formula; system; theory; remark; result
amorphous indium-zinc oxide (1:5 In:Zn); "O atom (bonded to 2 In and 2 Zn; 3.30 Å from the defect) at an O vacancy holding two H (charge 0; as two H on metals; the missing O was bonded to 4 Zn; nearest metals Zn at 1.9 Å, Zn at 1.9 Å, Zn at 2.3 Å, Zn at 2.4 Å and Zn at 3.1 Å)"; r²SCAN; "such values missed their lab check; a learned potential made the glass"; "NQCC C_Q for ¹⁷O -2.23 MHz; quadrupolar asymmetry parameter ηQ 0.31"
initially bare Al(111), then modified (added Br: 1.2 per nm²); recoil ejection of Br from the surface, kick along the outward normal to the Br atom, which has 1 Br-Al bond to the surface and is outermost, 0.83 nm² cell at 0 K, one trajectory after a recoil of 3.66 eV; r2SCAN molecular dynamics; -; "ΔE_pot at 17.5 fs 0.50 eV; ΔE_pot at 38.52 fs 1.16 eV; ΔE_pot at 61.86 fs 1.62 eV; ΔE_pot at 94.65 fs 1.90 eV; ΔE_pot at 147.63 fs 2.47 eV; ΔE_pot at 178.79 fs 2.80 eV"
amorphous In-Zn oxide (In:Zn = 2:1); "O atom (bonded to 3 In and 1 Zn; 2.80 Å from the defect) at an O vacancy (charge 0; the missing O was bonded to 3 In; nearest metals In at 1.7 Å, In at 2.1 Å, In at 3.4 Å, In at 3.6 Å and In at 3.8 Å)"; r²SCAN; "not checked against measurements; a learned potential made the glass; it may ionize in a larger cell; with the core hole its sign may differ"; "initial-state contribution to the O 1s binding energy shift from the average over O atoms in the defect-free film -0.19 eV; initial-state O 1s core-level shift (CLS) from the same atom's binding energy in the pristine structure -0.07 eV"
N_i near the a-Al2O3/a-InGa3Zn2O8 interface; 0.7 Å into the amorphous InGa3Zn2O8 from interface 2, bonded to 1 In + 2 O at charge +3, bonded to 1 Ga + 1 O + 2 Zn at charge -1; r²SCAN; "one site in one model; shallow levels aren't counted; includes a wider rearrangement of the stack; a more oxidized form may be more stable"; "stable charge state at the a-InGa3Zn2O8 VBM 3 e; equilibrium defect charge in the n-type limit, EF = EC of amorphous InGa3Zn2O8 0.00 e"